Simulation summary

crystal & symmetry & method & net magnetization [T] \\
\hline
Sr2MnZrO6 & Fm-3m & r²SCAN+U & 0.00 \\